DFT results

## α-cristobalite SiO$_2$(101) at a hydroxyl coverage of 4.9 nm⁻² (one OH per silanol Si), reaction O-H* + SnEt4 → O-SnEt3* + C2H6 (first ligand exchange), 1.63 nm² cell
transition-state theory on rev-vdW-DF2//r²SCAN+rVV10 results
remark: r2SCAN+rVV10 missed its lab check on barriers
log10 of the first-order rate constant in s⁻¹ for barrier crossing from the adsorbed state at 100 °C: 1.9
log10 of the first-order rate constant in s⁻¹ for barrier crossing from the adsorbed state at 200 °C: 4.1
log10 of the first-order rate constant in s⁻¹ for barrier crossing from the adsorbed state at 300 °C: 5.6
log10 of the first-order rate constant in s⁻¹ for barrier crossing from the adsorbed state at 400 °C: 6.6